According to r²SCAN, Sn substituting for Ge in Hf3Ta2Ge3 [P63/mcm] (1 in 12) has an a of 7.877 Å, a c of 5.409 Å, an average distance from the dopant site to its 11 nearest neighbors of 2.925 Å and a change in cell volume per atom of 1.287 %.

At the r²SCAN level, C_N (site 3 of 5) in Ti3ZrHfN5 [R3m] (with 5% carbon) shows an a of 3.095 Å, a c of 37.89 Å, an average distance from the dopant site to its 6 nearest neighbors of 2.137 Å and a change in cell volume per atom of 0.326 %.

At the r²SCAN level, Au_Pt (site 1 of 2) in Cu3Pt4 [R3] (1 in every 16 substituted) shows an a of 7.142 Å, a c of 6.613 Å, an average distance from the dopant site to its 12 nearest neighbors of 2.728 Å and a change in cell volume per atom of 0.539 %.

At the r²SCAN level, As_Se (site 2 of 3) in Cd7MgSe6Te2 [C2] (1 in every 18 substituted) shows an a of 13.90 Å, a lattice parameter b of 6.214 Å, a c of 12.41 Å, an average distance from the dopant site to its 4 nearest neighbors of 2.586 Å and a change in cell volume per atom of -0.027 %.